Calculated properties

Compound; Space group; Functional; Result
K3TlNp2Te6; C2/m; r2SCAN+rVV10; "average Bader volume per K atom 22.8 Å3; average Bader volume per Tl atom 30.2 Å3; average Bader volume per Np atom 23.2 Å3; average Bader volume per Te atom 49.5 Å3"
Cm2SeCl4; C2/c; r2SCAN+rVV10; Cm-site μ_spin magnitude (incl. SO coupling) 6.54 μ_B
Hf₄ZnInC₂; P6̄m2, No. 187; DFT-r2SCAN; "CIE L* 70; redness (a*) 4; CIELAB yellow-blue coordinate b* -1; C* 5"
YCuP; P6̄m2, No. 187; DFT-r2SCAN; "EFG tensor eigenvalue Vzz for P -1.39 ×10²¹ V/m²; P-site field-gradient asymmetry parameter 0.00"
PbPuO₄; Pbcm, No. 57; DFT-r2SCAN; "Pu spin moment magnitude (with SOC) 1.71 μ_B; total spin magnetization with SOC 1.88 μB per formula unit"
TaFe; Pm3̄m, No. 221; DFT-r2SCAN; minimum Ta–Fe interatomic distance 2.65 Å
Ba3Zr2TiO9; P-3m1; DFT-HSE06; calculated VBM–CBM gap 4.06 eV
RbTl₂LaCl₆; R3, No. 146; r2SCAN shifted to the HSE06 gap+SOC; "refractive index at 589 nm (E ⊥ c) 1.82; RI at 589 nm (along c) 1.79"
Hf₆SnSb₂; P6̄2m, No. 189; DFT-r2SCAN; "average Bader volume per Hf atom 18.3 Å3; average Bader volume per Sn atom 27.1 Å3; average Bader volume per Sb atom 30.4 Å3"
Zr₆PdPt; I4/mmm, No. 139; DFT-r2SCAN; "Zr-4d N(EF) per eV per Zr atom 0.75; Pd-4d N(EF) per eV per Pd atom 0.12; Pt-5d N(EF) per eV per Pt atom 0.17"
Pd₈SbAs₂; C2/m, No. 12; DFT-r2SCAN; "real part of the relative permittivity at 633 nm -5.5; imaginary part of the dielectric function at 633 nm 17"
Rb4CaCd3Cl12; Im-3m; r2SCAN+rVV10; Cd-site field-gradient asymmetry parameter 0.00